monoclinic ZrO2 (P21/c), hydrogen at an interstitial site neighboring hydrogen at an interstitial site, charge -1, spin 1/2, about C1 symmetry, nucleus: Zr with 7 O at 2.06 to 2.28 Å, 3.32 Å from the atom with the most spin by r2SCAN on HSE06 geometries (remark: hardly checked against measurements for such a metal; this charge is never the stable one; the orbital term is left out, and may be large; the isotropic part lacks core polarization; in a test radical the isotropic part was over 25% off the all-electron value) → Zr-91 spin-dipolar hyperfine constant A_dip (A∥ = A_iso + 2A_dip) -1.19 MHz